With r2SCAN+rVV10, we obtain for Cs2S2 (Immm, No. 71) a stiffness coefficient c11 of 17.0 GPa, a stiffness coefficient c12 of 11.1 GPa, a stiffness coefficient c13 of 8.8 GPa, a stiffness coefficient c22 of 25.1 GPa, a stiffness coefficient c23 of 17.3 GPa and a stiffness coefficient c33 of 22.7 GPa.
With HSE06, we obtain for MnAlF5 (Immm, No. 71) a calculated direct band gap of 6.03 eV.
Calculations on KSn2I5 (I4/mcm, No. 140) with r2SCAN+rVV10 yield a m_e* of 0.31 m_e.
With r2SCAN+rVV10, we obtain for NaCdCl3 (R-3, No. 148) an average net Bader charge per Na atom of 0.88 e, an average net Bader charge per Cd atom of 1.23 e and an average net Bader charge per Cl atom of -0.71 e.
With r2SCAN, we obtain for Y4MgSe5 (I4/m) a position of the reflectivity dip of 420 nm and a reflectance at the dip of 6 %.
Calculations on RbNpWO6 (Imma, No. 74) with r2SCAN yield a hole eff. mass (c direction) of 1.3 m_e, a b-axis hole effective mass of 2.5 m_e and a hole effective mass along the a axis of 3.9 m_e.
With r2SCAN, we obtain for Ti3Ru2Rh (P4/mmm, No. 123) (remark: metallic, and in good metals electrons carry most of the heat) a K/G of 2.38, a longitudinal wave velocity of 6.37 km/s, a shear wave velocity of 3.31 km/s, an average elastic wave velocity v_m of 3.70 km/s, a θ_Debye of 452 K and a minimum lattice thermal conductivity of 1.2 W/(m K).
Calculations on LaNpF6 (Imm2, No. 44) with r2SCAN yield a formation energy relative to the convex hull of 25 meV per atom, a cohesive energy (E_coh) of 6.03 eV atom⁻¹, a ρ of 7.51 g cm⁻³ and an E_form (SOC) of -4.304 eV atom⁻¹.
With r2SCAN, we obtain for Mo2Rh5Ir (Amm2, No. 38) a real part of the dielectric constant at a wavelength of 633 nm of 8.0 and an imaginary part of the dielectric function at 633 nm of 56.
Calculations on CaLa2MgCo (P4/mmm, No. 123) with r2SCAN yield a minimum lanthanum–cobalt bond distance d_min of 2.65 angstrom, a minimum magnesium–cobalt bond distance d_min of 2.69 angstrom and a minimum calcium–magnesium bond distance d_min of 3.75 angstrom.
Calculations on Sc6As2TeSe3 (C2/m, No. 12) with r2SCAN yield an imaginary part of the dielectric constant due to interband transitions at 0.5 eV of 72, an imaginary part of the dielectric constant due to interband transitions at 0.75 eV of 25, an imaginary part of the dielectric constant due to interband transitions at 1 eV of 8.9, an imaginary part of the dielectric constant due to interband transitions at 1.25 eV of 6.4, an imaginary part of the dielectric constant due to interband transitions at 1.5 eV of 4.7 and an imaginary part of the dielectric constant due to interband transitions at 2 eV of 3.6.
Calculations on SrAu4Al4 (I4/m, No. 87) with r2SCAN yield a L* value of 81, a CIELAB a* (+ red, − green) of 0.00, a b* value of 1 and a metric chroma C*_ab of 1.